Calculations on trigonal VPt2Al3 [P-3m1] with r2SCAN (remark: the magnetic order is undecided) yield a magnetic moment per atom of 0.02 Bohr magnetons per atom.
With r²SCAN+U, we obtain for β-copper diarsenate a magnetic moment per atom of 0.00 Bohr magnetons per atom.
Calculations on RuO2 [P42/mnm] with PBEsol yield a magnetic moment per atom of 0.00 Bohr magnetons per atom.
Calculations on trigonal CoGe7 [P-3m1] with r2SCAN yield a magnetic moment per atom of 0.00 Bohr magnetons per atom.